DFT results

Calculations on a near-interface V_Si for SiO$_2$ on polar-face 4H-SiC (model 3) (5.8 Å into the 4H-SiC from interface 1, the Si face, (0001), of 4H-SiC against SiO2, at a site bonded to 4 C) with r2SCAN (remark: one site in one model; the same calculation in HSE06 missed its lab check) yield a (-1/-2) charge transition level above the VBM of 4H-SiC of 2.11 eV and a (-2/-3) charge transition level above the VBM of 4H-SiC of 2.56 eV.
With HSE06, we obtain for a C dangling bond (backed by three Si) with added SH near the interface of Al2O3 on 4H-SiC(0001) (1.1 Å into the 4H-SiC from interface 2, the C face, (000-1), of 4H-SiC against Al2O3) (remark: one site in one model; the glass itself may hold the carrier; a lower structure may be missing; the passivant also bonds to other atoms; the passivant doesn't stay bonded at the defect; the defect moves or rebonds away from this site; a nearby site is lower; a lower state of another sort isn't counted; its depth differs with its charge; this method missed its lab check) a (0/-1) charge transition level above the VBM of 4H-SiC of 2.32 eV.